First-principles data

With r²SCAN, we obtain for the (10-10) trigonal Rb2Sb2Al2O7 surface (P-3m1, trigonal) (14.8-Å-thick slab) a calculated electronic band gap of 0.2 eV.
Calculations on tetragonal YbRu2Si2 (I4/mmm, tetragonal) with HSEsol yield a calculated electronic band gap of 0.0 eV.
Calculations on the (11-20) hexagonal Hf4C2SiGe surface (P-6m2, hexagonal) (6.5-Å-thick slab) with r²SCAN yield a calculated electronic band gap of 0.0 eV.
Calculations on ScAlSe2Te (Imm2) with PBEsol yield a calculated electronic band gap of 0.6 eV.